Simulation summary

ruthenium (0001) surface, bare before adsorption, with 5.3 × 10¹⁴ I atoms/cm² adsorbed, reaction HI(g) → I(surface) + 1/2 H2(g), periodic surface cell, 0.76 nm² in area; RPBE//r2SCAN+rVV10 (remark: r2SCAN+rVV10 missed its lab check); mean differential reaction energy over the range from zero to this coverage: -1.80 eV
rhodium (100) surface, bare before adsorption, with 3.5 × 10¹⁴ F atoms/cm² adsorbed, reaction HF(g) → F(surface) + 1/2 H2(g), periodic surface cell, 1.15 nm² in area; rev-vdW-DF2//r2SCAN+rVV10 (remark: r2SCAN+rVV10 missed its lab check); mean differential reaction energy over the range from zero to this coverage: -0.13 eV
silver (100) surface, bare before adsorption, with 0.8 × 10¹⁴ O atoms/cm² adsorbed, reaction O(g) → O(surface), periodic surface cell, 1.33 nm² in area; r2SCAN+rVV10 (remark: this method missed its lab check); mean differential reaction energy over the range from zero to this coverage: -3.85 eV
initially clean ZrN(100) with 1.2 nm⁻² N exchanged for O, reaction N(surface) + 1/2 O2(g) → O(surface) + 1/2 N2(g), periodic surface cell, 0.84 nm² in area; RPBE//r2SCAN+rVV10 (remark: not checked against measurements); mean differential reaction energy over the range from zero to this coverage: -1.88 eV
4H-SiC(000-1) with one H per top C atom, after an uptake of 8.1 H nm⁻², reaction H(g) → H(surface), periodic surface cell, 0.98 nm² in area; HSE06//r2SCAN+rVV10 (remark: r2SCAN+rVV10 missed its lab check on metals; a rebuilt layer, which a real surface needn't reach; on the hexagonally stacked one of this polytype's two terraces); mean differential reaction energy over the range from zero to this coverage: -2.11 eV
initially bare CoSi2(111), ending in a Si-Co-Si trilayer, after adsorbing 3.6 O per nm², reaction H2O(g) → O(surface) + H2(g), 1.10 nm² cell; RPBE//r2SCAN+rVV10 (remark: not checked against measurements; a rebuilt layer, which a real surface needn't reach); mean differential reaction energy over the range from zero to this coverage: -0.76 eV
reconstructed clean β-Si3N4(0001) surface after adsorption of 12.0 H/nm², reaction 1/2 H2(g) → H(surface), periodic surface cell, 1.50 nm² in area; RPBE//r2SCAN+rVV10 (remark: not checked against measurements; a rebuilt layer, which a real surface needn't reach; its edge-sharing tetrahedra may be unusually reactive); mean differential reaction energy over the range from zero to this coverage: -1.04 eV; mean differential reaction energy over the coverage step from 9.3 per nm² to this coverage: -1.09 eV
palladium (111) surface, bare before adsorption, with 5.1 × 10¹⁴ Cl atoms/cm² adsorbed, reaction 1/2 Cl2(g) → Cl(surface), periodic surface cell, 0.79 nm² in area; RPBE//r2SCAN+rVV10 (remark: r2SCAN+rVV10 missed its lab check; its electronic state is in doubt; r2SCAN+rVV10's magnetism here may be an artefact); mean differential reaction energy over the range from zero to this coverage: -1.23 eV; mean differential reaction energy over the coverage step from 3.8 per nm² to this coverage: -1.11 eV
initially bare Si0.5Ge0.5(100)-p(2×2) with buckled dimers after adsorption of 9.8 O per nm², reaction O(g) → O(surface), periodic surface cell, 1.23 nm² in area; rev-vdW-DF2//r2SCAN+rVV10 (remark: r2SCAN+rVV10 missed its lab check on metals; a rebuilt layer, which a real surface needn't reach; one random arrangement of the alloy); mean differential reaction energy over the range from zero to this coverage: -7.09 eV
reconstructed hydroxylated tetragonal SrTiO3(001), SrO-terminated, with OH bridging two Sr and lattice OH, after replacing 5.0 OH per nm² by Br, reaction OH(surface) + HBr(g) → Br(surface) + H2O(g), periodic surface cell, 1.21 nm² in area; RPBE//r2SCAN+rVV10 (remark: not checked against measurements; a rebuilt layer, which a real surface needn't reach); mean differential reaction energy over the range from zero to this coverage: -0.85 eV; mean differential reaction energy over the coverage step from 3.3 per nm² to this coverage: -0.61 eV
initially bare Ir(100), after adsorbing 27.2 F per nm², reaction HF(g) → F(surface) + 1/2 H2(g), 1.18 nm² cell; r2SCAN+rVV10 (remark: this method missed its lab check; a rebuilt layer, which a real surface needn't reach); mean differential reaction energy over the range from zero to this coverage: 0.51 eV
Ge(100)-(2×1) with each dimer capped by two H, one per atom, plus 6.3 adsorbed O per nm², reaction 1/2 O2(g) → O(surface), periodic surface cell, 1.28 nm² in area; HSE06//r2SCAN+rVV10 (remark: r2SCAN+rVV10 missed its lab check on metals; a rebuilt layer, which a real surface needn't reach); mean differential reaction energy over the range from zero to this coverage: -2.58 eV; mean differential reaction energy over the coverage step from 3.1 per nm² to this coverage: -2.59 eV
initially bare In0.5Ga0.5As(110), after adsorbing 4.1 Cl per nm², reaction HCl(g) → Cl(surface) + 1/2 H2(g), 1.46 nm² cell; r2SCAN+rVV10 (remark: this method missed its lab check on metals; a rebuilt layer, which a real surface needn't reach; the alloy is an ordered stand-in); mean differential reaction energy over the range from zero to this coverage: -0.95 eV